Computed values

Ni12Sc2P7 (P-6, #174) by isotropic Eliashberg theory in r²SCAN => Tc obtained from the isotropic Eliashberg equations with the r²SCAN functional 0.2 K
Y3GaS6 (R3) by DFT (r2SCAN) => density 3.75 g/cc, decomposition energy ΔEd (compound minus competing phases) 130 meV per atom, cohesive energy Ec 5.18 eV/atom
V2NbS (I-42m, #121) by DFT (r2SCAN) => B0 207 GPa
Na4Fe(P3O9)2·2H2O (P-1, #2) by r²SCAN+U => ΔHf -2.19 eV/atom
PdFe5 (P4/mmm, #123) by DFT (r2SCAN) => B0 178 GPa
YPt2In (P63/mmc), (11-20) surface by DFT (r2SCAN) => surface formation energy 1.31 J/m²
Ga2AgNaO4 (P-3m1, #164), temperature: 300 by DFT (r2SCAN) => lattice thermal conductivity along the c axis at room temperature (BTE, r2SCAN) 7.33 W/(m K)
In2Hg2Sr (I4/mmm, #139) by phonons alone in PBEsol, at 300 K => electron λ_mfp(300 K) 8.2 nm
HfCuRbTe3 (P21/m, #11) by hybrid DFT (HSE06) => ΔHf -0.94 eV/atom
PbB2Se4 (I422, #97) by DFT (r2SCAN) => average electron effective mass 0.71 m0
AlMgLiF6 (P321, #150) by r²SCAN+rVV10 => volume per atom 9.8 Å3/atom
thenardite-type Ag2SO4 by r²SCAN+rVV10 => density 5.53 g/cc, decomposition energy ΔEd (compound minus competing phases) -33 meV per atom, cohesive energy Ec 3.99 eV/atom; vs expt.: density 5450 kg/m³ (302 K)
GaVO4 (Cmcm), wavelength: 168 by HSE06 with independent particles => HSE06 absorption coefficient at 168 nm 79.72 per μm, electronic dielectric constant ε∞ (HSE06, IPA) 4.04, Abbe number νd calculated with HSE06 bands 29.8
Nb5S4 (I4/m) by phonons alone in r²SCAN, at 300 K => r2SCAN electron mean free path at room temperature 2.6 nm
AlZnPSe (R3m, #160) by hybrid DFT (HSE06) => ΔHf -0.79 eV/atom
Mn5Ge (Cmmm, #65) by DFT (r2SCAN) => volume per atom 13.9 Å3/atom